rhombohedral Bi6IrO12 (R-3)
functional: DFT-r2SCAN
mn* parallel to the (001) plane: 8.6 m_e
effective electron mass in the c direction: 3.6 m_e

rhombohedral Cs4KCuSb2 (R-3m)
functional: r2SCAN+rVV10
mn* parallel to the (001) plane: 0.26 m_e
effective electron mass in the c direction: 0.23 m_e

monoclinic GdBi2AuO6 (P2/m)
functional: DFT-r2SCAN
electron effective mass along b: 0.63 m_e
electron effective mass me* at 26° to [10−1]: 0.81 m_e
electron effective mass me* at 5° to [101]: 2.9 m_e

triclinic TlFeSbF6 (P1)
functional: r2SCAN+U
effective electron mass along a direction 6° from [010]: 0.69 m_e
effective mass of electrons at an angle of 17° to the normal of the (100) plane: 0.99 m_e
electron effective mass along a direction 17° from the reciprocal axis c*: 1.2 m_e

trigonal Ba2Zn2O2TeSe (P3m1)
functional: DFT-r2SCAN
mn* parallel to the (001) plane: 0.19 m_e
effective electron mass in the c direction: 1.3 m_e

orthorhombic CaMgS2 (Cmcm)
functional: DFT-r2SCAN
effective electron mass in the c direction: 0.36 m_e
electron mass parallel to the a-axis: 0.81 m_e
electron effective mass along b: 1.1 m_e

monoclinic C14H17NO3 (Cc)
functional: r2SCAN+rVV10
electron effective mass along b: 5.9 m_e
effective electron mass in the c direction: 12 m_e
effective mass of electrons normal to the (100) plane: 22 m_e

orthorhombic C5H3BrO2 (Pna2_1)
functional: r2SCAN+rVV10
effective electron mass in the c direction: 2.1 m_e
electron effective mass along b: 4.2 m_e
electron mass parallel to the a-axis: 9.4 m_e